Task: estimate the r2SCAN result for the V₅TaC₃ (3 1 0) surface (C2/m).
Answer: vacuum work function 3.6 eV

Task: estimate the r2SCAN result for the Pt₂FeTi (2 2 1) surface (P4/mmm).
Answer: vacuum work function 4.5 eV

Task: estimate the r2SCAN result for the CsCl-type ZnZr (2 2 1) surface.
Answer: vacuum work function 3.7 eV

Task: estimate the r2SCAN result for the GaZnGd (101̄2) surface (P6₃/mmc).
Answer: vacuum work function 3.6 eV

Q: What does r2SCAN give for the TlLa₃ (1 1 0) surface (Pm3̄m)?
A: The vacuum work function is 2.8 eV.

Task: estimate the r2SCAN result for the Sn₄S₅ (1 1 0) surface (I4/m).
Answer: vacuum work function 4.9 eV

Task: estimate the r2SCAN result for the Al₂Ag₂Dy (1 1 2) surface (P4/nmm).
Answer: vacuum work function 4.1 eV

Q: What does r2SCAN give for the (116) surface of Ti4AlSi7 (I-4m2)?
A: The vacuum work function is 4.4 eV.

Task: estimate the r2SCAN result for the Ni₄La₃Si₄ (1 1 4) surface (Immm) (spin-unpolarized).
Answer: vacuum work function 3.3 eV

Q: What does r2SCAN give for the C15 Ni₂Sc (2 1 1) surface (spin-unpolarized)?
A: The vacuum work function is 3.9 eV.

Task: estimate the r2SCAN result for the (11-2) surface of Fe13Co2 (C2/m).
Answer: vacuum work function 4.2 eV

Q: What does r2SCAN give for the (010) surface of Mn4Al5 (C2/m)?
A: The vacuum work function is 4.5 eV.

Task: estimate the r2SCAN result for the (0001) surface of Zr2Fe3Si (P63/mmc).
Answer: vacuum work function 3.5 eV

Q: What does r2SCAN give for the CoTiSi (1 1 2) surface (Pnma)?
A: The vacuum work function is 4.4 eV.

Q: What does r2SCAN give for the Ni₂Fe₅ (112̄0) surface (R3̄m)?
A: The vacuum work function is 4.7 eV.

Task: estimate the r2SCAN result for the (10-12) surface of Li3V2Sb4 (P63/mmc).
Answer: vacuum work function 3.8 eV